Computed values

When La3Cu2Sn4 (C2/m) is calculated with HISS, the near-Fermi-level density of states (DOS, window half-width ≈ 0.2 eV) is 0.307 states/eV per atom.
When SrCuO<sub>2</sub> (Cmcm) (strained +2.25% in shear between [001] and [100]) is calculated with r²SCAN, the near-Fermi-level density of states (DOS, window half-width ≈ 0.2 eV) is 0.169 states/eV per atom, the strain energy per atom is 0.824 meV per atom and the σ<sub>shear</sub> is 0.813 GPa.
We ran LDA on In<sub>2</sub>GeS<sub>4</sub> (I-4m2) and found that its near-Fermi-level density of states (DOS, window half-width ≈ 0.2 eV) is 0.180 states/eV per atom.
We ran GGA-PBEsol on AlNi (C2/m) ((001) plane strained biaxially by -3%) and found that its near-Fermi-level density of states (DOS, window half-width ≈ 0.2 eV) is 0.375 states/eV per atom, its strain energy per atom is 22.64 meV per atom and its average of the two in-plane principal stresses (tension taken as positive) is -9.643 GPa.
When iron carbide (R-3c) (120° magnetic order) is calculated with AM05, the near-Fermi-level density of states (DOS, window half-width ≈ 0.2 eV) is 1.178 states/eV per atom, the largest local magnetic moment (spin contribution) is 1.307 μB and the energy difference E − E(ferromagnetic start) is 85.64 meV per Fe atom.
When CuMoFe2Pt4 (P4/mmm) (+1.5% biaxial strain in the (001) plane, other dimensions held) is calculated with vdW-DF-cx, the near-Fermi-level density of states (DOS, window half-width ≈ 0.2 eV) is 0.683 states/eV per atom, the spin polarization ratio near the Fermi energy is -18.54 % and the largest local magnetic moment (spin contribution) is 2.926 μB.
We ran GGA-PBEsol on TiHfCr (Imma) and found that its near-Fermi-level density of states (DOS, window half-width ≈ 0.2 eV) is 1.549 states/eV per atom, its G<sub>VRH</sub> is 22.29 GPa, its VRH-averaged elastic modulus E is 63.63 GPa, its ν<sub>H</sub> is 0.427, its polycrystalline longitudinal sound velocity is 4.280 km/s and its aggregate shear-wave velocity V<sub>S</sub> is 1.524 km/s.
We ran SOGGA11 on Li6Cu2In (Immm) (on the lattice of Cu2Au6In) (remark: doubtful: it relaxed to a cell whose proportions differ from the given one's by over 8%) and found that its near-Fermi-level density of states (DOS, window half-width ≈ 0.2 eV) is 0.462 states/eV per atom.
We ran optB88-vdW on ordered Mn<sub>2</sub>Ga<sub>0.5</sub>In<sub>0.5</sub> (Cmmm) and found that its near-Fermi-level density of states (DOS, window half-width ≈ 0.2 eV) is 1.049 states/eV per atom.
When Y<sub>5</sub>LiIn<sub>4</sub> (P4/mmm) (ε_[100] = +2.4%, uniaxial) is calculated with GGA-PBEsol, the near-Fermi-level density of states (DOS, window half-width ≈ 0.2 eV) is 0.742 states/eV per atom, the strain energy per atom is 1.149 meV per atom and the uniaxial stress (+ tensile, − compressive) is 0.138 GPa.
We ran GGA-PBEsol on Au<sub>4</sub>Ag<sub>2</sub>Sn<sub>3</sub> (C2/m) and found that its near-Fermi-level density of states (DOS, window half-width ≈ 0.2 eV) is 0.304 states/eV per atom, its G<sub>VRH</sub> is 17.29 GPa, its VRH-averaged elastic modulus E is 48.95 GPa, its ν<sub>H</sub> is 0.416, its polycrystalline longitudinal sound velocity is 3.066 km/s and its aggregate shear-wave velocity V<sub>S</sub> is 1.164 km/s.
When D019 WCo3 (P63/mmc) (+0.8% biaxial strain in the (10-10) plane) is calculated with GGA-PBEsol, the near-Fermi-level density of states (DOS, window half-width ≈ 0.2 eV) is 0.750 states/eV per atom, the spin polarization ratio near the Fermi energy is -4.28 %, the largest local magnetic moment (spin contribution) is 0.338 μB, the strain energy per atom is 2.481 meV per atom and the average of the two in-plane principal stresses (tension taken as positive) is 4.635 GPa.